1. Al3Li (Pm-3m), Cl at a vacancy of Al near Al on Li's site: RPBE (remark: not checked against measurements; may not be converged with the cell's size) formation energy relative to that of off-center Cl on Li's site -0.87 eV